DFT results

In experiments on ZrO2 (phase not stated), the formation enthalpy is -1097.5 kJ/mol, or -3.7916 eV/atom (298 K). Calculations on polar orthorhombic ZrO2 with r2SCAN yield a ΔEf of -3.7 eV/atom.
With r²SCANh, we obtain for W7CrSr24O48 (space group P-1, No. 2) a D_calc of 6.21 g/cm³ and an energy above the lowest-energy combination of other phases of 20 meV atom⁻¹.